First-principles data

r2SCAN+rVV10 predicts that atomic O adsorbed on amorphous SiO2 with 4.1 Si-CH3 per nm² (coverage 0.69 per nm², reacted: CH3O (with CH3 from the surface, on Si)) (remark: not checked against measurements; one small patch, and a learned potential made the glass; other products may be lower) has a reaction energy for chemisorption from the gas, with reaction at the surface (negative = exothermic) of -5.38 eV.
HSE06 on r2SCAN geometries gives an In atom (neighbours O at 2.03, 2.12, 2.19 and 2.20 Å; nearest metal Ga at 3.16 Å; 3.3 Å from the defect) with the most spin in its sphere at an O vacancy holding one H (charge 0; as H on metal; the missing O was bonded to 1 In and 2 Ga; nearest metals Ga at 1.9 Å, In at 2.1 Å, Ga at 2.6 Å, Zn at 2.7 Å and In at 3.3 Å) in amorphous InGaZnO_x (In/Ga/Zn molar ratio 1/2/1) (remark: not checked against measurements; a learned potential made the glass; this method's Ga and In couplings were 30 to 70% too small in two measured radicals; the isotropic part lacks core polarization; this form is never the stable one in HSE06) a ¹¹⁵In isotropic hyperfine coupling constant of 2311 MHz, an A_min(¹¹⁵In) (hyperfine principal value of smallest magnitude) of 2217 MHz, an intermediate-magnitude principal value of the ¹¹⁵In hyperfine tensor of 2219 MHz and a strongest principal hyperfine coupling to the indium-115 nucleus of 2496 MHz.